Calculated properties

MgZnSSe (space group P3m1, No. 156) was studied in HSE06@PBE, where its calculated band gap equals 3.15 eV.